Simulation summary

formula, symmetry, case, functional, remark, result
Pt, Fm-3m, "interstitial O, most stable site, O next to 4 Pt, O taken from O2 gas", r2SCAN+rVV10 on rescaled r2SCAN geometries, "the same calculation in r2SCAN missed its lab check on heats of solution; run without spin, though r2SCAN would give the crystal moments", heat of solution without zero-point correction 1.44 eV; ZPE-corrected solution energy (ZPE from r2SCAN) 1.48 eV
single interstitial W atom in a-Ir45Ta55, -, "optimized from starting points in the largest free-volume pockets, avg. over sites", PBEsol on r2SCAN geometries, not checked against measurements; a learned potential made the glass, "solution energy referenced to bulk W 0.49 eV; E_sol(TS) of the lowest-barrier hop, ref. bulk W 2.16 eV"